AlCuHg2S4 (1 0 2) in I-4 by DFT (r2SCAN) => surface energy 0.4 J/m²
NbOZr3 in Pm-3m by r²SCAN+rVV10 => density 7.09 g/cm³, energy above competing phases 96 meV/atom, cohesive energy 6.66 eV/atom, states at Fermi level 0.54 per eV per atom
As2Ge3Te6 in R-3m by vdW-DF-cx => volume 27 Å³ per atom
O24Pb8Ti3Zr5 (0 0 1) in Pm by DFT (r2SCAN) (remark: may be polar) => surface energy 1.0 J/m²